{"formula": "ZnAlBS4", "sg": "#82", "xc": "r²SCAN", "effective mass of electrons [mₑ]": 0.51}